Simulation summary

Within r2SCAN meta-GGA, the (11-20) surface of In3Ga2As5 in Cm (8.4 Å film) is found to have a calculated band-gap energy of 1.30 eV.
Within HSE06@PBE, the (010) surface of orthorhombic ZnGeN2 in Pna21 (9.7 Å film) is found to have an ionisation energy of 6.94 eV.
a (0 1 0)-oriented PtPdMg₂ surface in C2/m (film thickness 6.0 Å) was studied in DFT (PBE), where its average nearest-neighbor distance ⟨dNN⟩ equals 2.657 Å, its geometric slab thickness excluding atomic radii equals 4.996 Å and its minimum interatomic distance equals 2.591 Å.
Within DFT (PBEsol), Ti₃TaNi₂Al₆ in P2/m is found to have a unit cell dimension a of 7.219 Å, a unit-cell parameter b of 2.895 Å, a unit cell dimension c of 8.953 Å, a density of 5.731 g/cm^3, an average nearest-neighbor distance ⟨dNN⟩ of 2.556 Å and a β (conventional cell) of 110.8 °.
Ti2MoCo2Si3 in Cmcm was studied in DFT (PBE), where its density equals 6.102 g/cm^3, its average nearest-neighbor distance ⟨dNN⟩ equals 2.347 Å, its unit cell dimension a equals 3.746 Å, its unit-cell parameter b equals 9.458 Å, its unit cell dimension c equals 12.10 Å and its mean nearest-neighbour (NN) distance of titanium for a coordination number of 15 equals 2.865 Å.
Within DFT-LDA, a (0 0 1)-oriented Ni₃Sn₂Sb₂ surface in C2/m (film thickness 15.3 Å) is found to have an electronic DOS in a window of about ±0.2 eV centered on the Fermi energy of 0.501 states/eV per atom.
Within DFT (PBE), a slab cut parallel to the (001) plane of HfGe₂ (hafnium digermanide) (about 9 Å thick, with niobium in place of the outermost hafnium) is found to have an electron work function of 4.23 eV.
Within DFT (PBEsol), ordered CuIn₀.₅Ga₀.₅O₂ in P3̄m1 is found to have a C33 of 413.6 GPa and a C44 of 22.59 GPa.
Ta₃Fe in Fm3̄m was studied in DFT (PBEsol), where its unit cell dimension a equals 6.290 Å.
SnW₃O₈ in Immm was studied in DFT (PBEsol), where its electronic DOS in a window of about ±0.4 eV centered on the Fermi energy equals 0.427 states/eV per atom, its polycrystalline shear modulus in the Voigt-Reuss-Hill approximation equals 92.45 GPa, its aggregate Young's modulus Y (VRH) equals 245.4 GPa, its ω_max(Γ) of the simulation cell equals 811.2 cm^-1, its ν_VRH equals 0.327 and its longitudinal acoustic velocity (polycrystalline average) equals 6.112 km s⁻¹.
Mo-site Fe in ordered NbW₀.₅Mo₀.₅S₄ in Pmm2 (substituted fraction x = 1/4) was studied in vdW-DF2 (remark: doubtful), where its electronic DOS in a window of about ±0.4 eV centered on the Fermi energy equals 0.355 states/eV per atom.
Within PET-MAD-S 1.6 (machine-learned potential), ordered MgSn₀.₅Si₀.₅N₂ in I4̄ is found to have a volume of 12.2 Å³/atom.
Na3Ag2Cl5 in Immm was studied in DFT (PBEsol), where its unit cell dimension a equals 3.933 Å, its unit-cell parameter b equals 5.524 Å, its unit cell dimension c equals 19.43 Å, its density equals 3.635 g/cm^3, its average nearest-neighbor distance ⟨dNN⟩ equals 2.749 Å and its minimum interatomic distance equals 2.738 Å.
Within DFT (PBEsol), HfZrCu in I4mm is found to have a formation energy of -0.15 eV/atom.
Within optB88-vdW, HfZrTiN₃ in P3m1 (remark: doubtful: it includes the strain energy of another functional's geometry) is found to have a formation energy of -2.02 eV/atom.
Within DFT (PBE), a (0 1 0)-oriented NbVO₅ surface in Cm (film thickness 5.5 Å) (remark: doubtful: it includes the strain energy of another functional's geometry) is found to have a surface energy σ of 0.42 J/m².